DFT results

With r²SCAN with semicore states, we obtain for a Ga atom (bonded to 6 O at 1.92 to 2.15 Å) in a-Ga₂O₃ (quenched structure 7, no defects) (remark: such values missed their lab check; a learned potential made the glass) a ⁷¹Ga quadrupole coupling C_Q (eQV_zz/h) of 19.1 MHz.
With LAK on r²SCAN geometries, we obtain for a Ga atom (bonded to 4 O at 1.80 to 1.89 Å) in In-Ga-O in the amorphous phase (In:Ga at. ratio 1:5) (quenched structure 3, no defects) (remark: such values missed their lab check; a learned potential made the glass) a ⁷¹Ga quadrupole coupling C_Q (eQV_zz/h) of 17.7 MHz.
With r2SCAN, we obtain for a Ga atom (with a share of the trapped electrons; neighbours O at 1.83, 1.89 and 1.96 Å; nearest metal Zn at 2.55 Å; 1.4 Å from the defect) at an O vacancy (charge 0; the missing O was bonded to 1 Ga and 3 Zn; nearest metals Ga at 1.4 Å, Zn at 1.6 Å, Zn at 2.2 Å, Zn at 2.3 Å and Zn at 3.2 Å) in amorphous Ga-Zn oxide (Ga:Zn = 1:2) (remark: such values missed their lab check; a learned potential made the glass) a ⁷¹Ga quadrupole coupling C_Q (eQV_zz/h) of 22.6 MHz and an asymmetry parameter η of the electric field gradient tensor of 0.75.
Calculations on a Ga atom (bonded to 6 O; 3.42 Å from the defect) at an O vacancy (charge +2; the missing O was bonded to 4 In; nearest metals In at 2.1 Å, In at 2.2 Å, In at 2.2 Å, In at 2.2 Å and Ga at 3.4 Å) in In-Ga-O in the amorphous phase (In:Ga at. ratio 1:1) with LAK on r²SCAN geometries (remark: such values missed their lab check; a learned potential made the glass) yield a ⁷¹Ga quadrupole coupling C_Q (eQV_zz/h) of 12.3 MHz.
With r2SCAN, we obtain for a Ga atom (bonded to 4 O; 3.21 Å from the defect) at an O vacancy (charge +2; the missing O was bonded to 1 Ga and 2 Zn; nearest metals Ga at 2.2 Å, Zn at 2.4 Å, Zn at 2.6 Å, Ga at 3.2 Å and Ga at 3.5 Å) in amorphous oxide with a metal composition of In:Ga:Zn = 1:4:1 (remark: such values missed their lab check; a learned potential made the glass; includes a lasting rearrangement of the glass) a ⁷¹Ga quadrupole coupling C_Q (eQV_zz/h) of -15.0 MHz and an asymmetry parameter η of the electric field gradient tensor of 0.72.
Calculations on a Ga atom (bonded to 4 O at 1.81 to 1.86 Å) in amorphous Ga-Zn oxide (Ga:Zn = 2:1) (defect-free, quenched sample 8) with LAK on r²SCAN geometries (remark: such values missed their lab check; a learned potential made the glass; the sign means little, as η is near 1) yield a ⁷¹Ga quadrupole coupling C_Q (eQV_zz/h) of 9.7 MHz.
Calculations on a Ga atom (bonded to 5 O at 1.87 to 2.09 Å) in In-Ga-O in the amorphous phase (In:Ga at. ratio 1:2) (quenched structure 5, no defects) with LAK on r²SCAN geometries (remark: such values missed their lab check; a learned potential made the glass) yield a ⁷¹Ga quadrupole coupling C_Q (eQV_zz/h) of 15.0 MHz.
Calculations on a Ga atom (bonded to 4 O; 3.37 Å from the defect) at an O vacancy with one H 3.9 Å away (charge -1; as H on metal; the missing O was bonded to 1 In, 2 Ga and 1 Zn; the metals nearest to the vacant site are Zn at 1.5 Å, Ga at 1.8 Å, Ga at 2.1 Å, Zn at 2.6 Å and In at 3.6 Å) in amorphous oxide with a metal composition of In:Ga:Zn = 2:3:1 with LAK on r²SCAN geometries (remark: such values missed their lab check; a learned potential made the glass; metals trap two of the electrons, and in HSE06 such forms are almost never as stable as charge +1) yield a ⁷¹Ga quadrupole coupling C_Q (eQV_zz/h) of -14.4 MHz.
With HSE06 on r²SCAN geometries, we obtain for a Ga atom (neighbours O at 1.83, 1.87 and 1.95 Å; H at 1.53 Å; nearest metal Zn at 2.78 Å; 1.53 Å from the defect) at an O vacancy with one H 3.1 Å away (charge -1; as H on metal; the missing O was bonded to 1 Ga and 2 Zn; the metals nearest to the vacant site are Zn at 1.6 Å, Ga at 1.6 Å, Zn at 2.2 Å, Zn at 2.6 Å and In at 3.3 Å) in amorphous oxide with a metal composition of In:Ga:Zn = 2:1:1 (remark: such values missed their lab check; a learned potential made the glass; the structure isn't a minimum in HSE06; it may ionize in a larger cell; metals trap two of the electrons, and in HSE06 such forms are almost never as stable as charge +1; the sign means little, as η is near 1) a ⁷¹Ga quadrupole coupling C_Q (eQV_zz/h) of 28.9 MHz and an asymmetry parameter η of the electric field gradient tensor of 0.96.
With r2SCAN, we obtain for a Ga atom (bonded to 5 O; 3.90 Å from the defect) at an O vacancy holding one H (charge +1; as H on metal; the missing O was bonded to 1 In and 2 Zn; nearest metals Zn at 1.9 Å, In at 1.9 Å, Zn at 1.9 Å, Ga at 3.5 Å and Ga at 3.7 Å) in amorphous In-Ga-Zn oxide (In:Ga:Zn = 1:2:1) (remark: such values missed their lab check; a learned potential made the glass; includes a lasting rearrangement of the glass) a ⁷¹Ga quadrupole coupling C_Q (eQV_zz/h) of -11.4 MHz and an asymmetry parameter η of the electric field gradient tensor of 0.74.
Calculations on a Ga atom (bonded to 4 O; 3.37 Å from the defect) at interstitial H (charge -1; as H on metal; nearest metals Ga at 1.7 Å, Ga at 1.9 Å, Ga at 2.7 Å, Ga at 3.3 Å and Ga at 3.4 Å) in Ga-Zn-O in the amorphous phase (Ga:Zn at. ratio 5:1) with HSE06 on r²SCAN geometries (remark: such values missed their lab check; a learned potential made the glass; usually not the lowest form at this charge; the sign means little, as η is near 1) yield a ⁷¹Ga quadrupole coupling C_Q (eQV_zz/h) of 9.5 MHz.
With LAK on r²SCAN geometries, we obtain for a Ga atom (with a share of the trapped electrons; neighbours O at 1.88, 1.90 and 1.92 Å; nearest metal In at 2.58 Å; 1.55 Å from the defect) at an O vacancy with one H 4.2 Å away (charge -1; as H on metal; the missing O was bonded to 1 In and 3 Zn; the metals nearest to the vacant site are Ga at 1.5 Å, In at 1.8 Å, Zn at 2.5 Å, Zn at 2.6 Å and Zn at 3.3 Å) in amorphous oxide with a metal composition of In:Ga:Zn = 1:1:4 (remark: such values missed their lab check; a learned potential made the glass; metals trap two of the electrons, and in HSE06 such forms are almost never as stable as charge +1) a ⁷¹Ga quadrupole coupling C_Q (eQV_zz/h) of -23.8 MHz and an asymmetry parameter η of the electric field gradient tensor of 0.66.